Calculated properties

Crystal & Theory & Interface dipole potential step ΔV [eV] \\
\hline
film of LaCuOS(001) on SrHfO3(010) & r2SCAN+rVV10 & 2.96 \\
film of InAs(111)A on MgB4(100) & r2SCAN+rVV10 & 0.43 \\